First-principles data

| formula | system | theory | remark | change in energy [meV/Å²] |
|---|---|---|---|---|
| bilayer heterojunction with a PtSe2 top layer and a polar CuBiP2S6 bottom layer | √3×√3 on 1×1, rotated 30°, polar layer strained to match, dipole switched from pointing away from PtSe2 to pointing toward it | optB86b-vdW | not checked against measurements; sensitive to the choice of valence shells | -1.83 |